Calculated properties

r²SCAN run on monoclinic YCF (C2/m, no. 12) finished: density = 4.70 g/cm³, energy above competing phases = 51 meV/atom, cohesive energy = 6.42 eV/atom, states at Fermi level = 0.18 per eV per atom
HSE06 run on As2Te3 (P21/c) finished: calculated band gap = 0.96 eV; vs experimental value: band gap 1.0 eV
r²SCAN run on tetragonal Pt3Co2 (I4/mmm, no. 139) finished: magnetic moment = 1.06 μB per atom
r2SCAN+U run on triclinic VCdO3 (P-1, no. 2) (remark: without LO-TO splitting) finished: highest zone-center phonon = 703 cm⁻¹
r2SCAN+rVV10 run on tetragonal Ga3LiAs2Se2 (P-4m2, no. 115), temperature: 300 finished: lattice thermal conductivity along c at 300 K by the Boltzmann equation in r2SCAN = 7.99 W/(m K)
r2SCAN+rVV10 run on cubic SrNaGe2O6 (Fm-3m, no. 225), (221) facet finished: work function = 5.48 eV
r²SCAN run on hexagonal Zr3GaN2 (P63/mmc, no. 194) finished: resistivity at 300 K of a square wire 8 nm wide in r2SCAN, with any correction for spin-orbit coupling = 86.5 μΩ cm, Drude lifetime of the electrons at 300 K in r2SCAN, with any correction for spin-orbit coupling = 7.8 fs, phonon-limited resistivity at 77 K by Ziman's formula in r2SCAN, with any correction for spin-orbit coupling = 7.63 μΩ cm, plasma energy in r2SCAN, with any correction for spin-orbit coupling = 3.04 eV, rise of the phonon-limited resistivity with temperature at 300 K in r2SCAN, with any correction for spin-orbit coupling = 0.408 % per K, ratio of the highest to the lowest resistivity by direction in r2SCAN, with any correction for spin-orbit coupling = 1.01
phonons at Γ and the response to a field (r2SCAN) run on half-Heusler YNiBi (F-43m), temperature: 300, bands: hse06, carriers: holes, doping: 19 finished: static permittivity, as AMSET was given it = 22.5, polar phonon's effective energy = 23 meV
a learned potential, Reuss's bound at 300 K, on a structure that the potential relaxed and DFT didn't run on orthorhombic calcium ferrate(IV) (Pnma, no. 62) finished: Reuss bulk modulus at 300 K by a learned potential = 163.3 GPa
HSE06 run on tetragonal zinc thioaluminate (I-4, no. 82) finished: magnetic moment = 0.00 μB per atom
r²SCAN run on Zr4Mo3Re2Tc3 (P-6m2) finished: density = 10.38 g/cm³, energy above competing phases = 44 meV/atom, cohesive energy = 6.36 eV/atom, states at Fermi level = 1.07 per eV per atom
r2SCAN+rVV10 run on rhombohedral ordered Cs0.5Rb0.5CdBr3 (R32, no. 155), (01-12) facet, different surface termination finished: surface energy = 0.39 J/m²
r²SCAN run on rhombohedral AgLaCaSeS2 (R3m, no. 160), (01-18) facet finished: surface energy = 0.43 J/m²
r²SCAN run on tetragonal BaLi2SiS4 (I-42m, no. 121), (110) facet finished: surface energy = 0.52 J/m²
Boltzmann equation in PET-MAD, on a structure that the potential relaxed and DFT didn't run on orthorhombic AlSiSb (Imm2, no. 44), temperature: 300 finished: mean lattice thermal conductivity at 300 K by the Boltzmann equation in a learned potential = 43.23 W/(m K), lattice thermal conductivity in its best direction at 300 K by the Boltzmann equation in a learned potential = 49.03 W/(m K), lattice thermal conductivity in its worst direction at 300 K by the Boltzmann equation in a learned potential = 39.16 W/(m K), ratio of the best direction's lattice thermal conductivity to the worst's at 300 K by the Boltzmann equation in a learned potential = 1.25, mean lattice thermal conductivity with one isotope of each element at 300 K by the Boltzmann equation in a learned potential = 44.64 W/(m K), mean width of the phonons, as a share of their frequency, at 300 K by the Boltzmann equation in a learned potential = 0.45 %
HSE06 with spin-orbit coupling run on rhombohedral BiAsTe2S (R3m, no. 160) finished: linear coefficient of the conduction edge's spin splitting in HSE06 = 3.36 eV Å, overall share of the conduction edge's spins on one axis in HSE06 = 50 %, excess of the least direct gap over the band gap with spin-orbit coupling in HSE06 = 0.00 eV, overall share of the valence edge's spins on one axis in HSE06 = 50 %, valley splitting of the valence edge in HSE06 = 0.000 meV, share of Rashba's pattern in the conduction edge's spins in HSE06 = 100 %
r2SCAN+rVV10 run on monoclinic Bi2Pr (P21/c, no. 14) finished: formation energy = -0.79 eV per atom
r²SCAN run on orthorhombic AcHO (Pnma, no. 62) finished: shear modulus = 38 GPa, Young's modulus = 99 GPa
r²SCAN run on V2O5 (Ama2), (110) surface finished: surface energy = 0.31 J/m²
HSE06 run on orthorhombic AuKRbSb (Pmmn, no. 59) finished: calculated least direct gap = 1.54 eV, calculated band gap with spin-orbit coupling = 1.47 eV
r2SCAN+U run on double perovskite In2MnNiO6 finished: density-of-states mass of the electrons = 1.55 mₑ, density-of-states mass of the holes = 1.46 mₑ, electrons' least distance to the next band, among the states near their edge = 0.18 eV, electron mass in the lightest direction = 1.04 mₑ, electron mass in the heaviest direction = 3.14 mₑ, distance from the electrons' edge to the other spin's = 0.48 eV
HSE06 run on Al6WO12 (R-3) finished: volume = 8.8 Å³ per atom
r²SCAN run on hexagonal NiCo3 (P63/mmc, no. 194), (10-10) facet finished: work function = 4.76 eV
r²SCAN run on HgS2 (Pa-3), (100) surface finished: surface energy = 0.16 J/m²